{"compound": "MgAl2GeN4", "space_group": "I-42m, tetragonal", "system": "neutral vacancy on the Al sublattice (VAl), supercell of 40 atoms", "method": "BLYP+D3(BJ)", "calculated largest eigenvalue gap in the neighborhood of the Fermi level [eV]": 2.704, "calculated HOMO-LUMO energy gap ΔE_HL [eV]": 0.466}
{"compound": "zinc-blende CdS", "space_group": "F-43m, cubic", "system": "substitutional Cr on the Cd site (CrCd), 1-in-16 replacement", "expt.": "undoped CdS (sphalerite, F-43m): band gap = 2.42 eV (298 K)", "method": "DFT-PBEsol", "calculated largest eigenvalue gap in the neighborhood of the Fermi level [eV]": 0.584, "calculated HOMO-LUMO energy gap ΔE_HL [eV]": 0.000}